Simulation summary

[DD-PBE0 on HSE06 geometries] sapphire (Al2O3), substitutional vanadium impurity at the Al site, charge 0, spin 1, about C3 symmetry, nucleus: Al with 6 O at 1.85 to 1.97 Å, 3.52 Å from the atom with the most spin, mean of 6 alike: e²qQ/h of ²⁷Al = 2.29 MHz, N↑ − N↓ in the atom's Voronoi cell = 0.002 electrons
[r2SCAN meta-GGA] RuAl in Pm-3m, unsupported Ø 1.83 nm nanowire with [110] axial orientation, made, 84 atoms per unit cell, composition Al42Ru42 (remark: not checked against measurements; magnetic here, unlike the bulk, perhaps spuriously): E − E_bulk per atom at 0 K = 0.493 eV/atom, excess energy per unit nominal surface area at 0 K = 2.73 J m⁻²
[r2SCAN with semicore states] amorphous In-Ga-Zn oxide (In:Ga:Zn = 3:2:1), O atom (bonded to 1 In, 1 Ga and 1 Zn at 1.85 to 2.17 Å), defect-free, quenched sample 4 (remark: such values missed their lab check; a learned potential made the glass): oxygen-17 quadrupolar coupling C_Q = 5.56 MHz
[DD-r2SCAN] cubic BN, defect pair of a substitutional S impurity at the N site and a substitutional Si impurity at the B site, ground-state structure at each charge state q (remark: the pair may not be bound; not checked against measurements): minimum principal component of the elastic dipole tensor, charge state +1, Fermi level at the valence band maximum (positive for expansion) = 37.3 eV, intermediate principal component of the defect elastic dipole in charge state +1, Fermi energy at the valence-band maximum, positive for a defect that expands the host = 46.0 eV, largest principal value of the elastic dipole tensor in charge state +1 with the Fermi level at the VBM (positive for lattice expansion) = 46.0 eV
[r2SCAN molecular dynamics] a-SiO2, 2.1 –OSiMe3 + 2.1 –OH per nm², one impact of a neutral 25 eV Ar atom, incident at 0° to the surface normal, trajectory 1.65 Å from H (height 1.5 Å above the top) and 0.92 Å from O (depth 1.2 Å below the top), 0 K slab, snapshot at peak projectile force (remark: one trajectory, not a mean; a learned potential made the glass): force experienced by the projectile = 17.8 eV/Å, separation between the projectile and its nearest O neighbour = 1.77 Å, projectile depth below the topmost host atom (negative if above) = 0.10 Å
[HSE06 hybrid DFT] monoclinic ZrO2, Co interstitial (remark: a lower state may be missing; less sure for a partly filled d or f shell; the host's gap may be too narrow; this method missed its lab check): (0/-) defect level below the bottom of the conduction band = 0.34 eV
[r2SCAN ΔSCF on r2SCAN+rVV10 geometries] β-Si3N4(0001) with 6.0 OH and 6.0 NH per nm², B atom (bonded to 3 F, and to O of the surface) of intact adsorbed BF3, coverage 0.67 per nm² (remark: not checked against measurements; the surface is metastable, as it has a lower form; a bond of the surface opens): XPS chemical shift of B 1s vs. B bonded to 3 F in BF3(g) = -3.87 eV, ΔBE_initial(B 1s) vs. B bonded to 3 F in BF3(g) = -1.60 eV, B 1s final-state shift (screening part only) vs. B bonded to 3 F in BF3(g) = -2.27 eV
[r2SCAN with a full core hole] a-Ga-Zn-O (cation ratio Ga:Zn = 2:1), O atom (neighbours Ga at 1.91 Å (which has 3 O), Zn at 1.94 Å (4 O), Zn at 2.11 Å (4 O), Zn at 2.13 Å (4 O); 2.37 Å from the defect) at an O vacancy (charge 0; the missing O was bonded to 2 Ga and 1 Zn; nearest metals Ga at 1.4 Å, Ga at 1.5 Å, Zn at 2.1 Å, Zn at 3.1 Å and Ga at 3.1 Å), 1 eV broadening applied, energy calibrant: measured ZnO peak (remark: not checked against measurements; a learned potential made the glass): cross section at the 1st of 3 maxima in the O K-edge NEXAFS spectrum = 1.01 Mb, O K-edge absorption cross section at the 2nd of 3 peaks = 1.27 Mb, O K-edge absorption cross section at the 3rd of 3 peaks = 0.61 Mb
[LAK on r2SCAN geometries] amorphous indium gallium zinc oxide with an atomic ratio of In:Ga:Zn = 1:2:1, O atom (bonded to 3 Ga; 2.66 Å from the defect) at an O vacancy (charge +2; the missing O was bonded to 1 In, 1 Ga and 1 Zn; nearest metals Ga at 1.9 Å, Zn at 2.1 Å, In at 3.0 Å, In at 3.1 Å and In at 3.4 Å) (remark: such values missed their lab check; a learned potential made the glass; the structure isn't a minimum in HSE06; includes a lasting rearrangement of the glass): oxygen-17 quadrupolar coupling C_Q = 6.00 MHz
[HSE06 hybrid DFT] InP, substitutional Cr impurity at the In site, ground-state structure at each charge state q: (+/0) defect level above the top of the valence band = 0.23 eV, pressure coefficient of the (+1/0) transition level relative to the valence band maximum = 3 meV/GPa, pressure coefficient of the (+1/0) transition level relative to the conduction band, as depth below the CBM = 85 meV/GPa [experimental value: InP (F-43m): defect level above the valence band 0.56 eV (for Cr, donor, isolated substitutional, temperature-dependent Hall)]
[harmonic transition-state theory on r2SCAN+rVV10//rev-vdW-DF2] the reaction MoCpCl2* → MoCpCl* + Cl* on Mo(110) (remark: the same calculation in rev-vdW-DF2 missed its lab check on barriers; an adsorbate's ring lies on the surface, and has nearly left its metal; the saddle has no imaginary mode on a rigid slab; the saddle is mainly another motion than the bond's breaking): log10(k_rev/s⁻¹) at 300 °C, per site at unit coverages = 3.5
[harmonic transition-state theory on optB88-vdW//rev-vdW-DF2] SiH2Cl2(ads) → SiHCl2(ads) + H(ads) on C54 TiSi2(111) (Si termination, CH3CH(CH3)O precoverage 4.4 nm⁻²), cell cross-section 1.36 nm^2 (remark: the same calculation in rev-vdW-DF2 missed its lab check on clean surfaces' barriers; the layer has a lower arrangement that the search missed; the surface itself rearranges; counts from the reactant's rearranged layer; the top may be too high, as its layer is in a higher form than the reactant's; the search may have missed a lower arrangement of the layer; getting through the layer probably has a higher barrier): base-10 logarithm of the reaction probability per incident gas molecule at 300 °C, if not blocked by the layer = -12.0
[HSE06 hybrid DFT] ferroelectric orthorhombic HfO2, defect pair of a substitutional Si impurity at the Hf site and a substitutional Ta impurity at the Hf site, ground-state structure at each charge state q (remark: its two charges lie on unlike sites or axes; it may have changed its form; not checked against measurements): ε(+1/-1) − E_VBM at -2% biaxial (001) strain = 5.051 eV
[r2SCAN+rVV10] F/Si(110) at a coverage of one F on every top-layer Si atom, etch step Cl2(g) → Cl (on a further Si and its neighbour Si) + Cl (on the site's own Si), with the surface's Si-Si parted (the first reaction of Cl2 near the Si-Si chain bond of (*Si)(*SiF)2SiF), supercell cross-section 1.25 nm² (remark: its k-points omit Γ, so the gap may be too wide): energy of the highest occupied state of the initial slab, referenced to vacuum = -7.02 eV, vacuum-aligned LUMO level of the starting slab = -5.02 eV
[r2SCAN ΔSCF on r2SCAN+rVV10 geometries] (2×2)-O_hcp/Ru(0001) at θ_O = 0.25, Br atom (bonded to Ti, and to 2 Ru of the surface; Br-Ti 2.86 Å, Br-surface Ru 2.61 to 2.62 Å) of intact adsorbed TiBr4, 0.99 nm⁻² coverage (remark: its lab check passed, but had no case like this; partly dissociated, with a bond stretched by over 18%; at best metastable, as a reacted form is lower; a bond of the surface opens): Br 3d5/2 core-level binding energy relative to EF (calibrated against one experimental peak) = 68.95 eV
[r2SCAN meta-GGA] Si on Mo sites at the (211) twin boundary in C11b MoSi2, substituting on the most open Mo site, one antisite atom per 0.85 nm² (remark: not checked against measurements): solute binding energy relative to a substitutional site in bulk MoSi2, negative if bound = -1.46 eV